Calculations on an O atom (bonded to 1 Ga and 3 Zn; 3.66 Å from the defect) at an O vacancy holding two H (charge 0; as two H on metals; the missing O was bonded to 1 Ga and 2 Zn; nearest metals Zn at 1.7 Å, Ga at 2.2 Å, Zn at 2.6 Å, Zn at 3.3 Å and Ga at 3.7 Å) in low-density non-crystalline InGaZnO4 (mass density 5.53 g/cm³) with HSE06 on r2SCAN geometries (remark: such values missed their lab check; a learned potential made the glass; includes a lasting rearrangement of the glass) yield a ¹⁷O C_Q of 2.27 MHz.